DFT results

* rhombohedral lanthanum aluminum oxide (R-3c), (0001) plane strained biaxially by -1%: PBEsol lattice constant a 5.299 Å, lattice parameter c 13.11 Å, density 6.684 g/cc, mean nearest-neighbour distance 2.006 Å, shortest Al nearest-neighbour distance 1.887 Å, first-shell Al bond distance (max.) 1.887 Å; vs observed: unstrained LaAlO3 (perovskite, R-3c): density 6.532 g/cm³ (from unit-cell volume); unstrained LaAlO3 (rhombohedrally distorted perovskite, R-3c): a = 3.79 Å (pseudo-cubic cell)